Relaxed structures from a DFT study of these cases:
- an O vacancy with 2 La in place of 2 Hf beside it near the interface of amorphous HfO2 on amorphous SiO2
- an O vacancy near the interface of amorphous HfO2 on amorphous SiO2

They can include metastable forms and reference structures, such as a clean host or a free molecule. Learned potentials proposed many of the starting structures, and made any amorphous part.

A periodic cell (Hf40O150Si35), relaxed in r2SCAN:
225
Lattice="11 0 0 0 11 0 0 0 24.3671" pbc="T T T"
O 7.009 3.705 0.065
Si 7.96 2.381 0.175
Hf 8.027 7.36 0.154
Hf 3.307 10.78 0.192
O 1.212 3.266 0.552
O 0.793 8.747 0.579
O 6.979 1.266 0.899
Hf 4.318 7.616 0.891
O 9.282 2.803 1.06
Hf 10.578 4.608 1.133
O 1.635 0.279 1.234
O 6.235 8.018 1.229
O 9.014 8.715 1.408
Hf 10.803 10.436 1.389
O 8.711 5.815 1.456
Hf 7.23 10.085 1.471
O 3.953 0.909 1.852
O 3.426 9.289 1.861
O 8.966 0.151 1.962
Hf 2.19 2.101 2.072
O 0.635 5.864 2.263
O 4.128 3.393 2.507
O 3.42 6.714 2.451
Hf 5.619 1.968 2.659
O 0.126 1.354 2.839
O 7.346 3.02 2.939
O 5.801 10.799 2.9
O 0.184 9.16 3.001
Hf 9.216 1.883 3.085
O 9.787 4.12 3.21
Hf 7.874 4.974 3.177
Hf 1.608 7.645 3.192
O 7.524 9.165 3.31
O 1.46 3.436 3.408
Hf 9.319 8.309 3.416
Hf 3.698 10.465 3.484
O 5.955 5.53 3.586
Hf 3.99 5.104 3.663
O 2.513 1.013 3.925
Hf 0.365 4.992 4.298
O 8.317 6.686 4.295
O 8.152 0.608 4.353
O 10.9 7.114 4.384
O 2.737 8.757 4.446
O 5.328 1.683 4.589
O 2.172 5.984 4.566
Hf 6.634 10.137 4.833
Hf 1.109 1.972 5.031
O 9.995 2.293 5.13
O 4.644 10.198 5.213
O 3.823 3.88 5.294
O 9.283 9.102 5.327
O 7.615 4.437 5.368
O 6.118 8.2 5.42
O 4.476 6.284 5.562
Hf 6.539 6.257 5.648
O 0.285 0.14 5.695
O 1.229 3.891 5.811
O 10.148 5.3 5.973
Hf 9.203 0.321 6.055
Hf 4.1 8.374 6.12
Hf 9.82 7.295 6.216
Hf 4.404 2.188 6.289
Hf 9.045 3.62 6.488
O 2.384 1.656 6.646
Hf 2.7 5.152 6.571
O 7.292 10.64 6.678
O 8.019 6.814 7.042
O 8.38 1.828 7.128
O 0.447 8.02 7.141
Hf 0.824 10.05 7.248
O 2.785 9.739 7.314
O 5.893 2.935 7.436
O 3.104 7.032 7.415
O 4.89 0.575 7.521
O 9.796 10.369 7.792
O 3.371 3.69 7.922
O 5.073 8.734 7.898
O 10.985 3.002 7.997
O 1.212 5.49 8.033
O 5.797 5.788 8.069
Hf 6.78 1.012 8.176
O 8.786 4.322 8.319
Hf 1.784 2.24 8.584
O 0.932 0.422 8.712
Hf 1.673 7.371 8.825
Hf 7.779 6.011 8.933
Hf 4.029 10.341 8.916
Hf 5.093 4.035 9.093
Hf 10.743 4.59 9.21
O 9.754 6.499 9.254
Hf 4.872 7.362 9.352
O 3.362 1.282 9.532
O 0.435 8.928 9.569
O 6.119 10.47 9.608
O 8.396 1.169 9.699
O 3.178 8.518 9.654
Hf 10.106 10.841 9.742
O 5.937 2.219 9.809
O 6.926 7.584 9.819
O 3.679 5.82 9.885
O 6.847 4.592 10.171
O 1.239 3.513 10.319
O 1.031 6.257 10.525
O 9.061 9.265 10.582
Hf 7.743 2.809 10.756
O 9.569 3.781 10.781
O 4.006 3.625 10.868
Hf 10.399 7.676 10.877
Hf 7.061 9.321 10.961
O 10.948 0.994 11.073
Hf 4.342 1.685 11.299
O 5.118 8.316 11.291
O 3.969 10.612 11.272
Hf 2.509 4.95 11.397
O 9.005 6.636 11.943
Hf 10.76 2.632 12.047
Si 4.19 9.31 12.195
O 6.238 1.969 12.312
O 7.581 10.732 12.258
O 2.746 1.929 12.447
O 8.691 2.123 12.51
O 0.328 8.022 12.559
O 0.917 4.274 12.928
Si 7.472 1.124 13.008
O 3.415 5.807 12.972
O 7.251 8.177 12.986
O 2.96 8.678 13.025
Si 8.411 7.069 13.354
O 5.245 9.783 13.381
Si 1.962 1.465 13.788
O 0.405 1.834 13.755
O 2.1 10.885 13.975
Si 0.068 7.676 14.101
Si 6.145 8.662 14.129
O 7.721 5.877 14.203
O 9.643 4.158 14.263
Si 4.274 6.019 14.317
O 5.295 7.314 14.339
O 9.464 7.827 14.338
Si 0.244 4.602 14.409
Si 2.347 9.374 14.376
O 7.401 0.935 14.598
O 5.067 4.615 14.583
O 0.45 6.185 14.569
O 0.997 8.694 14.937
O 2.765 2.217 14.96
Si 8.407 4.765 15.166
O 7.019 9.377 15.297
O 3.421 9.321 15.589
O 3.436 6.286 15.702
O 7.214 3.815 15.75
O 0.708 3.934 15.803
Si 7.615 10.843 15.77
Si 5.59 3.933 15.966
O 4.928 2.485 16.306
O 9.158 10.92 16.28
Si 3.371 2.038 16.432
O 9.17 5.422 16.422
O 0.258 1.484 16.843
O 3.086 0.543 16.942
O 6.745 0.289 17.042
Si 0.865 2.992 17.107
Si 3.331 9.967 17.069
O 5.058 4.868 17.197
Si 4.178 6.244 17.152
O 2.46 2.956 17.416
O 5.294 7.398 17.375
Si 9.974 0.696 17.464
O 4.708 9.842 17.83
Si 8.914 5.743 17.98
O 2.299 9.113 17.972
O 7.589 6.588 18.123
O 9.103 1.846 18.239
Si 6.128 10.398 18.223
O 3.078 6.529 18.305
O 0.105 3.53 18.443
O 10.164 6.587 18.524
Si 6.413 7.555 18.538
O 7.003 9.068 18.533
O 10.361 10.623 18.616
O 8.662 4.38 18.802
Si 2.567 7.906 19.033
Si 9.649 3.141 19.065
O 5.962 0.306 19.521
O 1.201 7.594 19.767
Si 10.653 7.249 19.904
O 5.868 7.133 20.007
Si 9.876 10.231 20.119
O 3.619 8.401 20.177
O 9.859 8.623 20.242
O 8.398 10.79 20.438
Si 7.004 0.55 20.709
O 9.664 2.893 20.678
O 7.19 2.138 20.806
O 10.45 6.176 21.106
Si 4.706 7.572 21.054
O 10.884 10.917 21.183
Si 8.35 2.889 21.637
O 3.927 6.295 21.669
O 7.81 4.361 22.013
O 6.322 0.004 22.056
O 5.406 8.517 22.195
Si 0.405 0.35 22.643
O 0.965 1.888 22.59
O 5.19 4.244 22.642
O 1.011 7.515 22.636
Si 10.648 6.58 22.666
O 2.581 4.13 22.755
Si 3.862 5.162 22.846
O 8.526 2.065 23.038
Si 6.129 9.73 22.999
O 1.704 10.294 22.95
Si 6.67 4.654 23.142
O 9.407 7.449 23.155
Si 1.973 2.81 23.488
O 6.742 6.186 23.56
Si 1.571 8.693 23.556
O 10.765 5.32 23.684
O 3.174 8.63 23.83
O 7.496 9.335 23.771
O 10.422 0.05 23.86
O 3.115 1.789 24.025
O 3.912 5.943 24.252
O 5.259 10.237 24.292
